First-principles data

r²SCAN gives PtPdSi in P4/nmm, No. 129 an E_f of -0.66 eV per atom.

GGA-PBEsol gives GdY3Cu2O8 in Amm2 (+2% uniaxial strain along [010], other dimensions held) a magnetization M of 0.50 μB per atom.